solid Hf(C6H6NO)2(OtBu)2 (C6H6NO has SMILES [O-]Cc1ccccn1), molecular crystal, space group P21/c, 8 formula units per primitive cell, hypothetical packing copied from the Ti analogue; rev-vdW-DF2; mean Hf-O bond length: 2.002 Å; mean Hf-N bond length: 2.374 Å; shortest intermolecular O-H contact: 2.24 Å; shortest intermolecular C-H contact: 2.53 Å; shortest intermolecular H-H contact: 2.04 Å; shortest intermolecular Hf-C contact: 4.29 Å